DFT (PBE) gives V_P⁰ in Al2NP (R3m) (under +0.75% of biaxial strain in the (0001) plane (on the ordered crystal's own axes), 28-atom cell, from the pure elements) a formation energy of 1.59 eV.
HSEsol gives a (110)-oriented slab of InAs (about 9 Å thick, with P for the outermost As) an electron affinity of 4.01 eV.
HSE06@PBE gives the (11-20) surface of LuF3 (P-3m1) (3.9 Å film) an ionization energy of 11.76 eV.
DFT (PBEsol) gives O_i⁰ in AuPd (R-3m) (under +0.8% of biaxial strain in the (0001) plane ({111} on the underlying cubic axes), 32-atom cell, Au-rich) (remark: doubtful) a formation energy of 1.03 eV.
r2SCAN meta-GGA predicts that GaIrLi2(110) (F-43m) (6.3 Å film) has a work function of 3.74 eV.
WC gives FeCo2Pt3 (C2/m) a magnetic moment of 1.34 μB per atom.
DFT (PBE) gives the (010) surface of NaY2ScS4 (C2/m) (9.7 Å film) a surface energy of 0.93 J/m².
DFT (PBEsol) predicts that a neutral N vacancy (site 1 of 6) in ScAl5N6 (Cm) (36-atom cell, from the pure elements) has a formation energy of 5.16 eV.